Computed values

We ran r²SCAN on C₄CuN₃ (Fdd2) and found that its electronic permittivity by r2SCAN is 2.84.
We ran r²SCAN on LiAgHgI4 (I-4) and found that its electronic permittivity by r2SCAN is 4.57.
When palmierite-type strontium orthovanadate is calculated with r²SCAN, the electronic permittivity by r2SCAN is 3.59.
We ran r²SCAN on Ba2MgMoO6 (Fm-3m) and found that its electronic permittivity by r2SCAN is 4.54.
We ran r²SCAN on LaNaSe₂ (R-3m) and found that its electronic permittivity by r2SCAN is 5.29.
We ran r²SCAN on KS₂Sb (C2/c) and found that its electronic permittivity by r2SCAN is 5.32.
When K2NaGaP2 (Ibam) is calculated with r²SCAN, the electronic permittivity by r2SCAN is 5.75.
When bismuth tungstate (Aea2) is calculated with r²SCAN, the electronic permittivity by r2SCAN is 5.67.
When Br₂Cl₄Cs₂Se (I4/mmm) is calculated with r²SCAN, the electronic permittivity by r2SCAN is 3.70.
We ran r²SCAN on Ba₃Cl₃Sb (Pm-3m) and found that its electronic permittivity by r2SCAN is 4.29.
We ran r²SCAN on silver cadmium iodide (I-42m) and found that its electronic permittivity by r2SCAN is 4.50.
When ZrO2 (P42/nmc) is calculated with r²SCAN, the electronic permittivity by r2SCAN is 5.09. In experiments on it, the electronic permittivity is 4.9 (tetragonal, orientation average).
We ran r²SCAN on ordered Cs₂Sn₀.₅Si₀.₅P₂ (I222) and found that its electronic permittivity by r2SCAN is 5.33.
When tetragonal zircon BVO is calculated with r²SCAN, the electronic permittivity by r2SCAN is 5.34.
We ran r²SCAN on stannite Cu₂GeHgS₄ (I-42m) and found that its electronic permittivity by r2SCAN is 10.54.
When K2BrCl5 (C2/m) is calculated with r²SCAN, the electronic permittivity by r2SCAN is 3.24.
When LaLuPbS₄ (Pnma) is calculated with r²SCAN, the electronic permittivity by r2SCAN is 7.28.
We ran r²SCAN on AgIF4 (I4/mcm) and found that its electronic permittivity by r2SCAN is 3.17.
We ran r²SCAN on Na₆O₅Zr (I4mm) and found that its electronic permittivity by r2SCAN is 2.95.
When TlSiH2Cl (P21/m) is calculated with r²SCAN, the electronic permittivity by r2SCAN is 3.96.
We ran r²SCAN on AsAuNa₂ (Cmcm) and found that its electronic permittivity by r2SCAN is 13.20.
When AuO₂Y (R-3m) is calculated with r²SCAN, the electronic permittivity by r2SCAN is 5.12.
When AgF₆Na₂Tl (R3) is calculated with r²SCAN, the electronic permittivity by r2SCAN is 2.62.
We ran r²SCAN on AsRbTeZn₂ (I4mm) and found that its electronic permittivity by r2SCAN is 7.09.
We ran r²SCAN on BeO₆V₂ (C2) and found that its electronic permittivity by r2SCAN is 2.94.
We ran r²SCAN on AgBi₂O₄Rb (P-3m1) and found that its electronic permittivity by r2SCAN is 5.48.
We ran r²SCAN on Zn2(NH2)F3 (Cm) and found that its electronic permittivity by r2SCAN is 2.49.
We ran r²SCAN on antimony trifluoride (C2) and found that its electronic permittivity by r2SCAN is 2.58.
We ran r²SCAN on LuInGa2O6 (P31m) and found that its electronic permittivity by r2SCAN is 4.04.
We ran r²SCAN on LiCaSb (Pnma) and found that its electronic permittivity by r2SCAN is 9.06.
When copper niobium selenide (I-42m) is calculated with r²SCAN, the electronic permittivity by r2SCAN is 15.42.
When SiAs (P63/mmc) is calculated with r²SCAN, the electronic permittivity by r2SCAN is 9.76.